First-principles data

DFT-r2SCAN run on an O vacancy with added 2 F near the interface of amorphous Al2O3 on amorphous InGaZn4O7, 5.2 Å into the amorphous Al2O3 from interface 1 (remark: one site in one model; includes a wider rearrangement of the stack; not checked against measurements) finished: −ΔE for the capture of 2 free F atoms, with q = 0 before and after capture = 12.29 eV
HISS run on an O vacancy with added 2 F near the interface of amorphous SiO2 on amorphous InGaZnO4 (model 2), 1.7 Å into the amorphous SiO2 from interface 1 (remark: one site in one model; not checked against measurements) finished: −ΔE for the capture of 2 free F atoms, with q = 0 before and after capture = 12.05 eV, energy required to remove 2 F as free atoms, with EF at the CBM of amorphous InGaZnO4 = 12.05 eV